Simulation summary

Calculations on rhombohedral HfBi2CaO6 (R3, rhombohedral) (-3.6% (0001) biaxial strain) with DFT (PBEsol) yield a mean in-plane stress σ∥ (positive = tensile) of -8.684 GPa.